Calculated properties

Formula; System; Theory; Remark; CTL (0/-1) referenced to the valence band edge, -2% in-plane biaxial strain on (001) [eV]
ferroelectric orthorhombic HfO2; nearest-neighbor Al_Hf–Ta_Hf pair, most favourable atomic arrangement for each defect charge; HSE06; "the supercell may bias an open shell's anisotropy; it may have changed its form; not checked against measurements"; 5.016